Tl2USnSe4 in P2/m was studied in r2SCAN+rVV10, where its calculated minimum direct energy gap equals 0.57 eV.
Within r2SCAN+rVV10, potassium bismuth plutonium sulfide (K3Bi3PuS8) in R-3m is found to have a calculated minimum direct energy gap of 1.07 eV and a calculated electronic band gap E_g with SOC included of 1.06 eV.
scandium protactinium titanium oxide (ScPaTi2O8) in I-4 was studied in HSE06 hybrid DFT, where its calculated minimum direct energy gap equals 4.61 eV, its calculated electronic band gap E_g with SOC included equals 4.35 eV and its calculated SOC-corrected minimum direct gap equals 4.41 eV.
Within HSE06 hybrid DFT, BaPrSn2S6 in Pmc21 (remark: 4f levels left out) is found to have a calculated minimum direct energy gap of 0.97 eV, a calculated electronic band gap E_g with SOC included of 0.97 eV and a calculated SOC-corrected minimum direct gap of 0.97 eV.
Within HSE06 hybrid DFT, LiBa2GaO4 in P21/m is found to have a calculated minimum direct energy gap of 5.20 eV and a calculated electronic band gap E_g with SOC included of 5.17 eV.
Na3Ga(PO4)2 in P-1 was studied in HSE06 hybrid DFT, where its calculated minimum direct energy gap equals 6.24 eV and its calculated electronic band gap E_g with SOC included equals 6.21 eV.
Ba2P2Se6 in R-3 was studied in HSE06 hybrid DFT, where its calculated minimum direct energy gap equals 2.31 eV and its calculated electronic band gap E_g with SOC included equals 2.04 eV.
Within HSE06 hybrid DFT, Al2Mg2Se4S in P-3m1 is found to have a calculated minimum direct energy gap of 2.40 eV, a calculated electronic band gap E_g with SOC included of 2.26 eV and a calculated SOC-corrected minimum direct gap of 2.26 eV.
NaLaCdBr6 in P-31c was studied in r2SCAN+rVV10, where its calculated minimum direct energy gap equals 3.94 eV.
Rb6OTe2 in P-3m1 was studied in HSE06 hybrid DFT, where its calculated minimum direct energy gap equals 2.53 eV, its calculated electronic band gap E_g with SOC included equals 2.36 eV and its calculated SOC-corrected minimum direct gap equals 2.36 eV.
K2TeO2F4 in I4/m was studied in HSE06 hybrid DFT, where its calculated minimum direct energy gap equals 5.45 eV, its calculated electronic band gap E_g with SOC included equals 5.43 eV and its calculated SOC-corrected minimum direct gap equals 5.45 eV.
Mn2CrO4 in C2/c was studied in GW (G0W0@r2SCAN), where its calculated minimum direct energy gap equals 2.11 eV, its calculated electronic band gap E_g with SOC included equals 2.04 eV, its Z_VBM equals 0.69 and its Z_CBM equals 0.68.
Within HSE06 hybrid DFT, RbC4N5 in P21/c is found to have a calculated minimum direct energy gap of 4.99 eV and a calculated electronic band gap E_g with SOC included of 4.99 eV.
lithium barium rhenium nitride (LiBa2ReN4) in P21/m was studied in GW (G0W0@r2SCAN), where its calculated minimum direct energy gap equals 3.20 eV, its Z_VBM equals 0.75, its Z_CBM equals 0.81, its calculated electronic band gap E_g with SOC included equals 3.19 eV and its calculated SOC-corrected minimum direct gap equals 3.20 eV.
Within HSE06 hybrid DFT, BaZn3C4O12 in R32 is found to have a calculated minimum direct energy gap of 6.06 eV and a calculated electronic band gap E_g with SOC included of 5.90 eV.
sodium uranium tungsten oxide (Na2UW2O10) in P-1 was studied in HSE06 hybrid DFT, where its calculated minimum direct energy gap equals 4.13 eV, its calculated electronic band gap E_g with SOC included equals 3.83 eV and its calculated SOC-corrected minimum direct gap equals 3.83 eV.
HfSbH in P-6m2 was studied in r2SCAN meta-GGA, where its calculated minimum direct energy gap equals 0.11 eV and its calculated electronic band gap E_g with SOC included equals 0.00 eV.
Within HSE06 hybrid DFT, RhCuGeS4 in Imma is found to have a calculated minimum direct energy gap of 1.29 eV and a calculated electronic band gap E_g with SOC included of 1.22 eV.
C6H4HgN4S2 in C2/c was studied in HSE06 hybrid DFT, where its calculated minimum direct energy gap equals 3.49 eV, its calculated electronic band gap E_g with SOC included equals 3.46 eV and its calculated SOC-corrected minimum direct gap equals 3.46 eV.
SnMnMgLaO6 in Pc was studied in HSE06 hybrid DFT, where its calculated minimum direct energy gap equals 3.00 eV and its calculated electronic band gap E_g with SOC included equals 3.00 eV.
In experiments on KGdW2O8 (C2/c), the band gap is 4.3 eV (single crystal) and the band gap is 4.05 eV. Within HSE06 hybrid DFT, potassium gadolinium tungsten oxide (KGdW2O8) in C2/c is found to have a calculated minimum direct energy gap of 4.71 eV and a calculated electronic band gap E_g with SOC included of 4.63 eV.
Within HSE06 hybrid DFT, calcium silver fluoride (Ca2AgF6) in P42/mnm is found to have a calculated minimum direct energy gap of 2.68 eV.
As measured, NaSbO3 (ilmenite, R-3) has a band gap of 3.6 eV. Within HSE06 hybrid DFT, perovskite NaSbO3 in Pnma is found to have a calculated minimum direct energy gap of 3.02 eV, a calculated electronic band gap E_g with SOC included of 3.03 eV and a calculated SOC-corrected minimum direct gap of 3.03 eV.
Within HSE06 hybrid DFT, francium gold sulfide (FrAu3S2) in P-3m1 is found to have a calculated minimum direct energy gap of 2.83 eV, a calculated electronic band gap E_g with SOC included of 2.53 eV and a calculated SOC-corrected minimum direct gap of 2.53 eV.